We ran r²SCAN on Ni_Al in rhodium aluminide (space group Pm-3m) (remark: it's magnetic in only some functionals) and found that its relaxation volume in a 216-site supercell is -2.3 Å3, its minimum interatomic distance between the defect atom and Rh is 2.60 Å, its net atomic charge of the Ni defect atom from Bader analysis is 0.13 e and its local magnetic moment of the Ni defect atom, positive when parallel to the cell's total moment is 0.72 μ_B. When Va_Si in fluorite-type cobalt disilicide (space group Fm-3m) is calculated with PBEsol (remark: not checked against measurements), the defect relaxation volume is -5.1 Å3, the slope of the defect formation energy versus biaxial strain in the (001) plane (tensile positive) is 48 meV/% and the ∂E_form/∂ε for [100] uniaxial loading with free lateral relaxation, tensile strain positive is 15 meV/%. We ran HSE06 on In on Sn's site next to interstitial H in rutile SnO2 (space group P42/mnm) (in its lowest form at each charge) (remark: not checked against measurements) and found that its charge-state +1 relaxation volume, Fermi level pinned to the valence band edge is 7.3 Å3 and its relaxation volume for q = +1, E_F at the CBM is 16.2 Å3. When Fᵢ in monoclinic zirconia (space group P2₁/c) (energetically preferred configuration in each charge state) is calculated with HSE06 (remark: not checked against measurements), the charge-state -1 relaxation volume, Fermi level pinned to the valence band edge is 2.0 Å3, the relaxation volume for q = -1, E_F at the CBM is 2.6 Å3, the dΔE_f/dε for (001) in-plane biaxial strain (positive in tension), q = -1, ε_F = 0 at the VBM is -28 meV/% and the linear coefficient of E_f(ε) for uniaxial stress in the [100] direction, ε > 0 in tension, charge state -1, ε_F at the VBM is -5 meV/%.